When a Cd dopant on a Zn site (site 1 of 3) in 6H-ZnS (substituted fraction x = 1/24) is calculated with DFT (r2SCAN), the lattice constant a is 3.824 Å, the lattice constant c is 18.76 Å, the mean distance from the doped site to its 4 nearest neighbours is 2.488 Å and the change in volume per atom is 1.131 %.
We ran DFT (r2SCAN) on a Ta dopant on a Zr site (next to 4 Hf, 4 Zn and 4 Zr) in HfZr₄Zn₃ (P4/mmm) (substituted fraction x = 1/16) (remark: doubtful: the cell may not be fully relaxed) and found that its lattice constant a is 3.202 Å, its lattice constant c is 15.12 Å and its mean distance from the doped site to its 12 nearest neighbours is 3.022 Å.
When C15 TaCo₂ is calculated with DFT (r2SCAN), the lattice constant a is 6.755 Å. In the lab, it shows a = 6.72 Å (MgCu2 type (C15)).
We ran DFT (r2SCAN) on Ti₄AlSnC₂ (P-6m2) and found that its lattice constant a is 3.111 Å and its lattice constant c is 13.71 Å.